DFT results

Crystal  Symmetry  Method  Result
PuAuCd2O6  C2/m, monoclinic  r²SCAN+U  volume 15 Å³/atom
SnPd5  Cmme, orthorhombic  r²SCAN  volume 16 Å³/atom
Ba4Pd2Al3  C2/m  r²SCAN  resistivity times mean free path along worst axis 76.6 ×10⁻¹⁶ Ω m²
Mg2GaSn  P4/mmm  r²SCAN  states at Fermi level with spin-orbit coupling 0.35 per eV per atom
Sn3ZnAg12  P4/mmm, tetragonal  r²SCAN  states at the Fermi level per eV per atom of its element (Ag 4d) 0.050; states at the Fermi level per eV per atom of its element (Zn 3d) 0.005; states at the Fermi level per eV per atom of its element (Sn 5s) 0.086; states at the Fermi level per eV per atom of its element (Sn 5p) 0.63
C6H6N2O4S  P2_1, monoclinic  r²SCAN+rVV10  nearest neighbours (H–N) 1.02 Å; nearest neighbours (C–H) 1.08 Å; nearest neighbours (O–N) 1.22 Å; nearest neighbours (C–C) 1.39 Å; nearest neighbours (O–S) 1.44 Å
Mn3LiCs4Br12  Im-3m, cubic  r²SCAN+U+rVV10  nearest neighbours (Mn–Br) 2.59 Å; nearest neighbours (Li–Br) 2.76 Å; nearest neighbours (Cs–Br) 3.78 Å
GaIn3Ca2  Pmm2, orthorhombic  r²SCAN  mean Bader charge (Ca) 1.35 e; mean Bader charge (In) -0.66 e; mean Bader charge (Ga) -0.71 e